Calculated properties

We ran harmonic transition-state theory on r²SCAN+rVV10//rev-vdW-DF2 on CH2CH* → CH2* + CH* on the Si-terminated C49-TiSi2(021) surface (a < c < b) (remark: the same calculation in rev-vdW-DF2 missed its lab check on barriers; the barrier may be too low, as DFT didn't follow the whole path) and found that its decadic logarithm of the forward rate coefficient in s⁻¹ at 200 °C is 3.9, its decadic logarithm of the forward rate coefficient in s⁻¹ at 300 °C is 5.5, its decadic logarithm of the forward rate coefficient in s⁻¹ at 400 °C is 6.6 and its base-10 logarithm of the per-site reverse rate constant in s⁻¹ at 300 °C and unit coverages is 0.9.